PBEsol run on AgCuIn2Se4 [I-4] finished: ρ = 5.798 g/cm3, mean NN distance = 2.478 Å, cell parameter a = 5.892 Å, unit-cell parameter c = 11.83 Å, avg. NN distance at the In site (4 neighbors) = 2.618 Å
r2SCAN run on trigonal CdPb2Te3 [#164] finished: ρ = 7.738 g/cm3, mean NN distance = 3.161 Å, cell parameter a = 4.516 Å, unit-cell parameter c = 11.05 Å, avg. NN distance at the Pb site (6 neighbors) = 3.250 Å
PBEsol run on tetragonal Ag2AlAsIr2 [#99] finished: ρ = 11.74 g/cm3, mean NN distance = 2.495 Å, cell parameter a = 4.005 Å, unit-cell parameter c = 6.193 Å, d_avg (Ag site to first-shell neighbours) = 2.563 Å
PBEsol run on trigonal GaP2Sc [#156] finished: ρ = 3.233 g/cm3, mean NN distance = 2.423 Å, cell parameter a = 3.950 Å, unit-cell parameter c = 13.43 Å, avg. NN distance at the P site (4 neighbors) = 2.455 Å
PBE run on AgBi2 [R-3m] finished: ρ = 10.59 g/cm3, mean NN distance = 3.105 Å, cell parameter a = 3.464 Å, unit-cell parameter c = 23.82 Å, avg. NN distance at the Bi site (12 neighbors) = 3.449 Å
rVV10 run on rhombohedral Cl3Cr finished: ρ = 2.946 g/cm3, mean NN distance = 2.367 Å, cell parameter a = 6.015 Å, unit-cell parameter c = 17.09 Å, avg. NN distance at the Cl site (2 neighbors) = 2.368 Å; vs observed: a = 6 Å (FeCl3 type); Cl3Cr (hexagonal): density 2.87 g/cm³ (298 K)
rev-vdW-DF2 run on monoclinic PtS4V [#10] finished: ρ = 5.734 g/cm3, mean NN distance = 2.383 Å, cell parameter a = 5.283 Å, b = 3.421 Å, unit-cell parameter c = 5.998 Å, conventional unit cell angle β = 90.04 degrees
PBE run on tetragonal Pd2Pt3 [#139] finished: ρ = 17.13 g/cm3, mean NN distance = 2.793 Å, cell parameter a = 2.801 Å, unit-cell parameter c = 19.71 Å, avg. NN distance at the Pt site (12 neighbors) = 2.798 Å